Calculated properties

r²SCAN+rVV10 predicts that F2 Mg3 N2 O2 Se6 Y6 in P-1 has a computed VBM–CBM gap of 2.96 eV. HSE06 gives LiBa2YH4O2 in I4/mmm a computed VBM–CBM gap of 2.46 eV. HSE06 gives Cs2SnF4 in Pnma a computed VBM–CBM gap of 3.23 eV. HSE06 gives BaAl2Te4 in I422 a computed VBM–CBM gap of 2.24 eV. HSE06 gives Fe1 I12 Pt5 in I-4m2 a computed VBM–CBM gap of 0.97 eV. HSE06 gives Bi2 Hf31 O88 Ti11 in P1 a computed VBM–CBM gap of 1.75 eV. HSE06 predicts that Ag3 Pr1 Se3 in P-31m (remark: 4f levels left out) has a computed VBM–CBM gap of 1.60 eV. HSE06 gives Cs2 Ge1 Mg1 in Cmcm a computed VBM–CBM gap of 0.49 eV. HSE06 predicts that GaAlS3 in Pnma has a computed VBM–CBM gap of 3.82 eV. In the lab, Mo3 O12 Y2 (phase not stated) shows an optical gap of 4.1 eV (undoped, sol-gel sample, absorbs water, optical absorption). HSE06 predicts that Mo3 O12 Y2 in C2/c has a computed VBM–CBM gap of 4.63 eV. r²SCAN+rVV10 gives Al2 Cs1 Li1 S2 Te2 in C2/m a computed VBM–CBM gap of 2.75 eV. HSE06 predicts that F6 Nb1 O2 V1 in Amm2 has a computed VBM–CBM gap of 3.88 eV. In the lab, CuInTe2 (I-42d) shows a band gap of 0.95 eV (chalcopyrite, 298 K). DD-r²SCANH with spin-orbit coupling gives chalcopyrite CuInTe2 a computed VBM–CBM gap of 0.72 eV. HSE06 predicts that LiNbSeS in P63mc has a computed VBM–CBM gap of 1.06 eV. HSE06 gives Al1 Be1 Li1 Mg1 Te4 in I-4 a computed VBM–CBM gap of 2.98 eV. r2SCAN gives Co1 La2 Li1 O6 in P2_1/c a computed VBM–CBM gap of 0.33 eV. HSE06 gives Cs2 Se4 Tl1 V1 in Fddd a computed VBM–CBM gap of 2.50 eV. HSE06 gives Cs1 Mg1 Pr1 Te3 in Cmcm (remark: 4f levels left out) a computed VBM–CBM gap of 2.27 eV. r2SCAN gives Dy1 Ga1 O3 in Ia-3 (remark: 4f levels left out) a computed VBM–CBM gap of 4.03 eV. PBE0 predicts that Al1 Ba1 N1 O4 Y2 in I4/mcm has a computed VBM–CBM gap of 3.25 eV. DD-r²SCANH with spin-orbit coupling predicts that Ga1 Na1 O6 Sr1 Te1 in I-4 has a computed VBM–CBM gap of 3.83 eV. HSE06 gives Cl3 Re1 in R-3m a computed VBM–CBM gap of 1.52 eV. r2SCAN predicts that K1 O3 W1 in P6_3/mmc has a computed VBM–CBM gap of 0.00 eV. r2SCAN predicts that Co2 Mn1 Sb2 Ta1 in P-4m2 has a computed VBM–CBM gap of 0.00 eV.